Calculated properties

Formula, Space group, Functional, Result
Rb5Nb4VO15, P4, "a learned potential, harmonic, on a structure that the potential relaxed and DFT didn't", "lowest zone-center optical phonon frequency (MLIP, imaginary shown as negative) -153 cm-1; maximum phonon frequency at Γ from a machine-learned interatomic potential (no NAC) 939 cm-1; minimum phonon frequency over cell-doubling q-points with a machine-learned interatomic potential (negative values denote imaginary frequencies) -156 cm-1; largest imaginary phonon frequency from a machine-learning potential (given as negative, 0 if none) -156 cm-1; highest phonon frequency from a machine-learned interatomic potential 975 cm-1"
CuMoTi2Zr2, "P4/mmm, no. 123", "PET-MAD, harmonic (on a structure that the potential relaxed and DFT didn't)", "lowest zone-center optical phonon frequency (MLIP, imaginary shown as negative) 79 cm-1; maximum phonon frequency at Γ from a machine-learned interatomic potential (no NAC) 269 cm-1; minimum phonon frequency over cell-doubling q-points with a machine-learned interatomic potential (negative values denote imaginary frequencies) 31 cm-1; largest imaginary phonon frequency from a machine-learning potential (given as negative, 0 if none) 0 cm-1; highest phonon frequency from a machine-learned interatomic potential 269 cm-1; average phonon frequency from a machine-learning interatomic potential 151 cm-1"
LiK2Sb, "Cmcm, no. 63", "PET-MAD, harmonic (on a structure that the potential relaxed and DFT didn't)", "lowest zone-center optical phonon frequency (MLIP, imaginary shown as negative) 57 cm-1; maximum phonon frequency at Γ from a machine-learned interatomic potential (no NAC) 457 cm-1; minimum phonon frequency over cell-doubling q-points with a machine-learned interatomic potential (negative values denote imaginary frequencies) 24 cm-1; largest imaginary phonon frequency from a machine-learning potential (given as negative, 0 if none) 0 cm-1; highest phonon frequency from a machine-learned interatomic potential 462 cm-1; average phonon frequency from a machine-learning interatomic potential 133 cm-1"
PdKNO5, "P3, no. 143", "a learned potential, harmonic, on a structure that the potential relaxed and DFT didn't", "lowest zone-center optical phonon frequency (MLIP, imaginary shown as negative) -20 cm-1; maximum phonon frequency at Γ from a machine-learned interatomic potential (no NAC) 1425 cm-1; minimum phonon frequency over cell-doubling q-points with a machine-learned interatomic potential (negative values denote imaginary frequencies) -20 cm-1; largest imaginary phonon frequency from a machine-learning potential (given as negative, 0 if none) -20 cm-1; highest phonon frequency from a machine-learned interatomic potential 1480 cm-1"
PtIr6B3, "R3m, no. 160", "PET-OMat, harmonic, on a structure that the potential relaxed and DFT didn't", "lowest zone-center optical phonon frequency (MLIP, imaginary shown as negative) -10 cm-1; maximum phonon frequency at Γ from a machine-learned interatomic potential (no NAC) 674 cm-1; minimum phonon frequency over cell-doubling q-points with a machine-learned interatomic potential (negative values denote imaginary frequencies) -14 cm-1; largest imaginary phonon frequency from a machine-learning potential (given as negative, 0 if none) -14 cm-1; highest phonon frequency from a machine-learned interatomic potential 674 cm-1"
BaAgNO5, "Cmcm, no. 63", "a learned potential, harmonic, on a structure that the potential relaxed and DFT didn't", "lowest zone-center optical phonon frequency (MLIP, imaginary shown as negative) -75 cm-1; maximum phonon frequency at Γ from a machine-learned interatomic potential (no NAC) 1445 cm-1; minimum phonon frequency over cell-doubling q-points with a machine-learned interatomic potential (negative values denote imaginary frequencies) -75 cm-1; largest imaginary phonon frequency from a machine-learning potential (given as negative, 0 if none) -75 cm-1; highest phonon frequency from a machine-learned interatomic potential 1489 cm-1"
Fe(OH)3, P63, "PET-OMat, harmonic (on a structure that the potential relaxed and DFT didn't)", "lowest zone-center optical phonon frequency (MLIP, imaginary shown as negative) 165 cm-1; maximum phonon frequency at Γ from a machine-learned interatomic potential (no NAC) 3422 cm-1; minimum phonon frequency over cell-doubling q-points with a machine-learned interatomic potential (negative values denote imaginary frequencies) 75 cm-1; largest imaginary phonon frequency from a machine-learning potential (given as negative, 0 if none) 0 cm-1; highest phonon frequency from a machine-learned interatomic potential 3447 cm-1; average phonon frequency from a machine-learning interatomic potential 903 cm-1"
BaNb2O6, P63/mcm, "a learned potential, harmonic, on a structure that the potential relaxed and DFT didn't", "lowest zone-center optical phonon frequency (MLIP, imaginary shown as negative) -110 cm-1; maximum phonon frequency at Γ from a machine-learned interatomic potential (no NAC) 764 cm-1; minimum phonon frequency over cell-doubling q-points with a machine-learned interatomic potential (negative values denote imaginary frequencies) -109 cm-1; largest imaginary phonon frequency from a machine-learning potential (given as negative, 0 if none) -110 cm-1; highest phonon frequency from a machine-learned interatomic potential 795 cm-1"
Cs2FeO(AsO4), Ama2, "a learned potential, harmonic, on a structure that the potential relaxed and DFT didn't", "lowest zone-center optical phonon frequency (MLIP, imaginary shown as negative) 33 cm-1; maximum phonon frequency at Γ from a machine-learned interatomic potential (no NAC) 887 cm-1; minimum phonon frequency over cell-doubling q-points with a machine-learned interatomic potential (negative values denote imaginary frequencies) 11 cm-1; highest phonon frequency from a machine-learned interatomic potential 905 cm-1"
Pt3K4Sb2, "P-3m1, no. 164", "PET-MAD, harmonic (on a structure that the potential relaxed and DFT didn't)", "lowest zone-center optical phonon frequency (MLIP, imaginary shown as negative) 56 cm-1; maximum phonon frequency at Γ from a machine-learned interatomic potential (no NAC) 185 cm-1; minimum phonon frequency over cell-doubling q-points with a machine-learned interatomic potential (negative values denote imaginary frequencies) 17 cm-1; largest imaginary phonon frequency from a machine-learning potential (given as negative, 0 if none) 0 cm-1; highest phonon frequency from a machine-learned interatomic potential 189 cm-1; average phonon frequency from a machine-learning interatomic potential 108 cm-1"
Bi3PbMg2Rb3, "Pmmn, no. 59", "a learned potential, harmonic, on a structure that the potential relaxed and DFT didn't", "lowest zone-center optical phonon frequency (MLIP, imaginary shown as negative) 26 cm-1; maximum phonon frequency at Γ from a machine-learned interatomic potential (no NAC) 224 cm-1; minimum phonon frequency over cell-doubling q-points with a machine-learned interatomic potential (negative values denote imaginary frequencies) 12 cm-1; largest imaginary phonon frequency from a machine-learning potential (given as negative, 0 if none) 0 cm-1; highest phonon frequency from a machine-learned interatomic potential 225 cm-1; average phonon frequency from a machine-learning interatomic potential 88 cm-1"
RhCu2O3, "C2/m, no. 12", "PET-OMat, harmonic, on a structure that the potential relaxed and DFT didn't", "lowest zone-center optical phonon frequency (MLIP, imaginary shown as negative) 57 cm-1; maximum phonon frequency at Γ from a machine-learned interatomic potential (no NAC) 662 cm-1; minimum phonon frequency over cell-doubling q-points with a machine-learned interatomic potential (negative values denote imaginary frequencies) -40 cm-1; largest imaginary phonon frequency from a machine-learning potential (given as negative, 0 if none) -40 cm-1; highest phonon frequency from a machine-learned interatomic potential 668 cm-1"